{"formula": "InSbSe3", "sg": "Cmc2_1", "xc": "the study of doping limits (r²SCAN+rVV10, against HSE06's band edges)", "EC − EF at the n-type doping limit [eV]": -0.03, "p-type dopability limit above the valence band edge [eV]": -0.49}
{"formula": "(201) Rh3BaSb2 surface", "sg": "C2/m", "xc": "DFT (r2SCAN)", "surface energy [J m-2]": 0.95}